Calculated properties

Formula & Space group & Method & Remark & Result \\
\hline
MgGd3O & Pm-3m & N12 & not the ground state & density of states N(E) averaged over approximately E_F ± 0.2 eV 2.408 states/eV per atom; spin polarization ratio near the Fermi energy -72.55 %; largest local spin magnetic moment μ_spin 6.636 μB \\
Sc2SbTe & P4/mmm & DFT (LDA) & - & density of states N(E) averaged over approximately E_F ± 0.2 eV 0.474 states/eV per atom; ⟨v_F⟩ 5.525 10⁵ m/s \\